Calculated properties

The reaction Si-H* + Sb(OEt)3 → Si-Sb(OEt)2* + EtOH (ligand exchange on a hydrogen-ended surface) on Si(100)-(2×1) with H-Si-Si-H surface dimers (in-plane supercell area 1.18 nm²) was studied in ωB97M-V//r2SCAN+rVV10 (remark: not checked against measurements), where its adsorption energy before reaction (negative if bound) equals -0.73 eV, its reaction energy with both reactants and products at infinite separation equals -0.34 eV and its reaction energy ΔE, separated reactants → adsorbed products (before desorption) equals 0.20 eV. The reaction B-N-H* + AlCl3 → B-N-AlCl2* + HCl (next cycle's ligand exchange; following N-H* + BCl3 → N-BCl2* + HCl and then N-BCl2* + NH3 → N-BCl(NH2)* + HCl and then N-BCl(NH2)* + NH3 → N-B(NH2)2* + HCl; the grafted B is bonded to one NH of the surface) on β-Si3N4(0001) functionalized with 6.0 NH2 and 6.0 NH per square nanometer (A_cell = 1.50 nm²) was studied in r2SCAN+rVV10 (remark: not checked against measurements), where its reactant adsorption energy (negative if bound) equals -2.27 eV, its E_rxn (non-interacting reactants to non-interacting products) equals -1.01 eV, its ΔE (separated reactants → adsorbed products, before desorption) equals -1.48 eV and its desorption energy of the gas-phase product equals 0.47 eV. The reaction O-AlBr2* + H2O → O-AlBr(OH)* + HBr (co-reactant's ligand exchange; following O-H* + AlBr3 → O-AlBr2* + HBr; the grafted Al is bonded to one O and two OH of the surface) on (0001)-oriented α-Al2O3 with a hydroxylated surface, 15.3 bridge-bonded OH per nm² (in-plane supercell area 1.37 nm²) was studied in r2SCAN+rVV10 (remark: not checked against measurements), where its adsorption energy before reaction (negative if bound) equals -0.84 eV. The etch step (*Ge)Ge(OH)3 + HF(g) → *GeH + GeF(OH)3(g) (HF breaking the last Ge-Ge back bond; once the site has reacted with 2 H2O) on (111)-oriented germanium in which every top surface atom carries one H atom (A_cell = 1.25 nm²) was studied in rev-vdW-DF2//r2SCAN+rVV10 (remark: not checked against measurements), where its reactant adsorption energy (negative if bound) equals -0.52 eV. The ligand transfer F* + Sn(acac)2 → acac* + SnF(acac), which hands acac to the added Zr atom (originally bonded to 6 F) on β-ZrF4(100) with one added ZrF4 unit (1.54 nm² cell) was studied in ωB97M-V//r2SCAN+rVV10 (remark: not checked against measurements; crowded by its periodic images), where its adsorption energy before reaction (negative if bound) equals -1.84 eV. Within rev-vdW-DF2//r2SCAN+rVV10, the ligand transfer Cl* + HBr → Br* + HCl, which hands Br to a top Ni atom (originally bonded to 5 Cl) on NiCl2(10-14) (1.44 nm² cell) (remark: not checked against measurements) is found to have an adsorption energy before reaction (negative if bound) of -0.32 eV, an energy of the separated products relative to the separated reactants of -0.14 eV and a reaction energy before product desorption, relative to the separated reactants of 0.64 eV. The reaction SiH2Cl2(g) + NH2* → NH(SiH2Cl)* + HCl(g) (exchange with a surface group; the molecule's Si atom gives one of its own H atoms to the leaving group, and takes the surface's) at a surface Ga atom on H/GaN(0001), with the reaction site excluded from the H coverage (H-covered to 0.75 monolayer, next to an H-covered Ga, 1.05 nm² periodic surface cell) was studied in HSE06-D3(BJ)//r2SCAN+rVV10 (remark: not checked against measurements; the surface rearranged as it relaxed), where its adsorption energy before reaction (negative if bound) equals -0.84 eV. The reaction Ga(C2H5)3(g) → Ga(C2H5)2* + C2H5* (dissociative adsorption; Ga(C2H5)2 goes to the N atom and C2H5 to the In atom) at two bonded surface atoms (bare In and bare N) on InN(10-10) clean surface (in-plane supercell area 1.61 nm²) was studied in r2SCAN+rVV10 (remark: not checked against measurements), where its adsorption energy before reaction (negative if bound) equals -2.24 eV and its reaction energy relative to the separated reactants equals -2.89 eV. Within RPBE//r2SCAN+rVV10, the ligand transfer F* + BCl3 → Cl* + BFCl2, which hands Cl to a top Al atom (originally bonded to 5 F) on α-AlF3(11-20) (1.39 nm² cell) (remark: not checked against measurements) is found to have an adsorption energy before reaction (negative if bound) of -0.06 eV, an energy of the separated products relative to the separated reactants of -0.16 eV, a reaction energy before product desorption, relative to the separated reactants of 0.20 eV and a product desorption energy of -0.36 eV. The reaction O-SnMe3* + NH3 → O-SnMe2(NH2)* + CH4 (co-reactant's ligand exchange; following O-H* + SnMe4 → O-SnMe3* + CH4; the grafted Sn is bonded to one O of the surface) on α-cristobalite SiO2(101) with 4.9 single silanols per nm² (1.63 nm² cell) was studied in HSE06-D3(BJ)//r2SCAN+rVV10 with a ωB97M-V cluster correction (remark: not checked against measurements), where its reactant adsorption energy (negative if bound) equals -0.60 eV, its E_rxn (non-interacting reactants to non-interacting products) equals -0.51 eV, its ΔE (separated reactants → adsorbed products, before desorption) equals -0.64 eV and its desorption energy of the gas-phase product equals 0.13 eV. The reaction H2 → H* + H* (dissociative adsorption) on rutile-phase TiO2(110) without adsorbates (in-plane supercell area 1.15 nm²) was studied in RPBE//r2SCAN+rVV10 (remark: not checked against measurements; sensitive to the slab's thickness), where its adsorption energy before reaction (negative if bound) equals 0.07 eV. The etch step H2O2(g) → H2O (near the surface, with no covalent bond to it) + O (on the site's neighbour Si and a further Ge), with the surface's Si-Ge parted (the first reaction of H2O2 near the Si-Si back bond of (*Ge)(*GeH)(*Si)SiH) on (2×1)-reconstructed Si0.5Ge0.5(100) surface with each dimer atom terminated by one hydrogen atom (near the site: one Si that starts bonded to Si at 2.36, Si at 2.36, Si at 2.39 and Ge at 2.41 Å, 1.22 nm² cell) was studied in RPBE//r2SCAN+rVV10 (remark: not checked against measurements; one random arrangement of the alloy), where its reactant adsorption energy (negative if bound) equals 0.15 eV and its reaction energy from separated reactants to product equals -3.28 eV. Within r2SCAN+rVV10, the etch step *W + *NH2 + HF(g) → *W-F + NH3(g) (HF turning NH2 into NH3; once the site has reacted with 2 HF) on bare tetragonal W2N(001), of the β-Mo2N type (1.46 nm² slab cell) (remark: not checked against measurements; the surface is metastable, as it has a lower form) is found to have an adsorption energy before reaction (negative if bound) of -0.92 eV, an energy of the separated products relative to the separated reactants of 0.44 eV and a reaction energy before product desorption, relative to the separated reactants of -1.53 eV. The reaction H2O → OH* + H* (dissociative adsorption) on bare Ta(110) surface (in-plane supercell area 1.23 nm²) was studied in r2SCAN+rVV10 (remark: not checked against measurements), where its adsorption energy before reaction (negative if bound) equals -0.88 eV and its reaction energy relative to the separated reactants equals -3.51 eV. The etch step (*C)3CF + F(g) → (*C)2CF2 + *C• (F• breaking the C-C back bond) on diamond(111) with a full monolayer of F on the top C atoms, one each (0.88 nm² slab cell) was studied in HSE06-D3(BJ)//r2SCAN+rVV10 with a CCSD(T) cluster correction (remark: not checked against measurements), where its adsorption energy before reaction (negative if bound) equals -0.01 eV. The reaction SiH4(g) → SiH3* + H* (dissociative adsorption; SiH3 goes to the As atom and H to the In atom) at a threefold atom at the trench's edge and the dimer atom that it bears (bare In and bare As) on clean InAs(001)-β2(2×4) (in-plane supercell area 2.96 nm²) was studied in HSE06-D3(BJ)//r2SCAN+rVV10 (remark: not checked against measurements), where its adsorption energy before reaction (negative if bound) equals -0.50 eV and its reaction energy relative to the separated reactants equals -0.61 eV.